r²SCAN+rVV10 run on cubic LiCuGa₂ [Fm-3m] finished: elastic shear modulus = 30 GPa, Young's modulus = 80 GPa